Computed values

Formula	Space group	Method	Remark	Result
CsO8ScSe2	P-3m1, no. 164	HSE06 hybrid DFT	doubtful	hole effective mass (harmonic mean over directions) 2.788 mₑ
Cd4HgS6Zn	P1, no. 1	Stillinger-Weber (force field)	without LO-TO splitting	highest-frequency Γ mode without LO–TO splitting 419 cm-1